Q: What does r²SCAN+rVV10 give for CH4N6 (space group P21/c)?
A: The elastic stiffness constant C11 is 27.1 GPa, the elastic stiffness constant C12 is 0.7 GPa, the elastic stiffness constant C13 is 10.4 GPa, the elastic stiffness constant C22 is 56.9 GPa, the elastic stiffness constant C23 is 14.4 GPa and the elastic stiffness constant C33 is 66.4 GPa.

Q: What does HSE06 give for CsCuF3 (space group I4/mcm)?
A: The calculated smallest direct gap is 4.91 eV.

Q: What does r²SCAN+rVV10 give for TaMoTe4 (space group Pmn2_1)?
A: The bulk resistivity times mean free path along the axis where the product is largest is 101 ×10⁻¹⁶ Ω m².

Task: estimate the r²SCAN result for Rb2SOF4 (space group Cmcm).
Answer: energy above the ground-state hull 10 meV/atom, atomisation energy per atom 3.61 eV atom⁻¹ and calculated density 3.51 g/cm³

Q: What does r²SCAN+rVV10 give for C10H4Br4N2 (space group P-1)?
A: The m*_DOS (electrons) is 9.5 m₀, the effective density of states at the conduction band edge at 300 K is 7.3e+20 cm^-3, the energy offset of the second conduction band from the first is 0.00 eV, the effective mass of holes is 3.4 m₀, the hole DOS effective mass is 3.1 m₀ and the effective valence band density of states (300 K) is 1.4e+20 cm^-3.

Q: What does r²SCAN give for CeRu4B4 (space group I4_1/acd)?
A: The imaginary part of the interband dielectric function at 0.5 eV is 19, the imaginary part of the interband dielectric function at 0.75 eV is 29, the imaginary part of the interband dielectric function at 1 eV is 42, the imaginary part of the interband dielectric function at 1.25 eV is 51, the imaginary part of the interband dielectric function at 1.5 eV is 42 and the imaginary part of the interband dielectric function at 2 eV is 31.

Q: What does r²SCAN+rVV10 give for Bi2Sn2Te2S3 (space group P-3m1)?
A: The K/G is 1.70, the longitudinal wave velocity is 3.18 km s⁻¹, the transverse elastic wave velocity vt is 1.83 km s⁻¹, the average elastic wave velocity vm is 2.03 km s⁻¹, the Debye temp. is 198 K and the minimal lattice thermal conductivity (k_min) is 0.41 W/(m K).

Task: estimate the r²SCAN+rVV10 result for C3H9N3O3 (space group P-1).
Answer: m*_DOS (electrons) 7.0 m₀, effective density of states at the conduction band edge at 300 K 4.6e+20 cm^-3, energy offset of the second conduction band from the first 0.01 eV, effective mass of holes 17 m₀, hole DOS effective mass 19 m₀ and effective valence band density of states (300 K) 2e+21 cm^-3

Q: What does r²SCAN+U+rVV10 give for RbMnICl6 (space group Cm)?
A: The formation enthalpy is -1.1 eV atom⁻¹.

Q: What does r²SCAN+rVV10 give for K3La2InS6 (space group C2/m)?
A: The energy above the ground-state hull is 48 meV/atom, the atomisation energy per atom is 4.50 eV atom⁻¹ and the calculated density is 3.59 g/cm³.

Task: estimate the r²SCAN result for La2Rh3Ga (space group R-3m).
Answer: formation enthalpy -0.9 eV atom⁻¹

Task: estimate the r²SCAN result for Hf6AlP2 (space group P-62m).
Answer: Vzz at the Al nucleus -2.04 ×10²¹ V/m², η of the EFG at Al 0.00, magnitude of CQ(Al) 7.25 MHz, highest Al NQR frequency 2.17 MHz, Vzz at the P nucleus 1.32 ×10²¹ V/m² and η of the EFG at P 0.00

Task: estimate the r²SCAN result for NbPtAl (space group P63/mmc).
Answer: bulk resistivity times mean free path along the axis where the product is largest 14.9 ×10⁻¹⁶ Ω m²

Q: What does r²SCAN give for ScZr2AuN (space group P4/mmm) (remark: metallic, and in good metals electrons carry most of the heat)?
A: The K/G is 1.61, the longitudinal wave velocity is 5.86 km s⁻¹, the transverse elastic wave velocity vt is 3.42 km s⁻¹, the average elastic wave velocity vm is 3.79 km s⁻¹, the Debye temp. is 437 K and the minimal lattice thermal conductivity (k_min) is 1.1 W/(m K).

Q: What does r²SCAN give for RaNbF6 (space group C2/m)?
A: The effective valence band density of states (300 K) is 2.6e+21 cm^-3.

Q: What does r²SCAN+rVV10 give for PdAl2Cl8 (space group P21/c)?
A: The number of electrons in occupied 4d states per Pd atom is 8.8, the occupied Pd 4d band center relative to the valence band maximum is -1.56 eV, the number of electrons in occupied 3p states per Al atom is 1.4, the number of electrons in occupied 3p states per Cl atom is 5.4 and the occupied Cl 3p band center relative to the valence band maximum is -2.47 eV.

Task: estimate the r²SCAN+rVV10 result for Rb3PS4 (rubidium tetrathiophosphate) (space group Pnma).
Answer: minimum P–S interatomic distance 2.05 Å and minimum Rb–S interatomic distance 3.26 Å

Task: estimate the r²SCAN+U+rVV10 result for LiFeI4 (space group P-42c).
Answer: calculated energy gap 1.5 eV

Q: What does r²SCAN+rVV10 shifted to the HSE06 gap give for C22H16N2O8 (space group P-1)?
A: The refractive index n at 30° from [100] (λ = 589 nm) is 1.52, the refractive index n at 49° from [010] (λ = 589 nm) is 1.99 and the n (λ = 589 nm, E at 18° to c) is 2.33.

Q: What does r²SCAN give for Sc4Zn3Ga (space group R-3m)?
A: The cell volume per atom is 18 Å^3/atom.

Task: estimate the r²SCAN+U result for K2VF5·H2O (space group C2/c).
Answer: Vzz at the K nucleus -1.20 ×10²¹ V/m², η of the EFG at K 0.84, magnitude of CQ(K) 1.74 MHz, highest K NQR frequency 0.970 MHz, Vzz at the V nucleus -9.16 ×10²¹ V/m² and η of the EFG at V 0.25

Task: estimate the r²SCAN result for BaCa2Bi2O7 (space group I4/mmm).
Answer: CIE L* 37, a* -2, CIELAB b* (+ yellow, − blue) -10 and chroma C* 10

Task: estimate the r²SCAN result for LaSbP2 (space group Cm).
Answer: minimum Sb–P interatomic distance 2.46 Å and minimum La–P interatomic distance 3.00 Å

Q: What does r²SCAN give for CaScPt2Zn (space group I-4m2)?
A: The C_abs/V of a small sphere in water (400–700 nm) is 19 μm²/μm³ and the C_abs/V of a small sphere in water (700–1350 nm) is 8.5 μm²/μm³.

Q: What does r²SCAN give for Sr2Ru2Ga3 (space group C2/m)?
A: The cell volume per atom is 22 Å^3/atom.

Q: What does r²SCAN+U give for K3Cu2CoF9 (space group P4/mmm)?
A: The magnitude of CQ(Co) is 95.6 MHz and the highest Co NQR frequency is 20.5 MHz.

Q: What does r²SCAN give for PbPt(PO4)2 (space group C2/m)?
A: The mh* along b is 2.0 m₀ and the mh* (∥ a) is 3.2 m₀.

Q: What does r²SCAN+U give for Zn2FeWO6 (space group P2_1/c)?
A: The effective mass of electrons at an angle of 15° to the normal of the (100) plane is 1.3 m₀, the me* at 15° from c is 1.5 m₀ and the conduction-band effective mass along b is 3.5 m₀.

Task: estimate the r²SCAN result for BaPdPt2In4 (space group R-3m).
Answer: DOS at the Fermi level 0.32 per eV per atom

Task: estimate the r²SCAN+rVV10 result for P2Cl13 (space group P-1).
Answer: cell volume per atom 28 Å^3/atom

Task: estimate the r²SCAN+rVV10 result for KAlSnS4 (space group I-4).
Answer: cell volume per atom 27 Å^3/atom

Q: What does r²SCAN give for Ca3TiNb3N8 (space group R-3m)?
A: The Vzz at the Ca nucleus is -3.46 ×10²¹ V/m², the η of the EFG at Ca is 0.09, the magnitude of CQ(Ca) is 3.41 MHz, the highest Ca NQR frequency is 0.731 MHz, the Vzz at the Ti nucleus is -0.28 ×10²¹ V/m² and the η of the EFG at Ti is 0.00.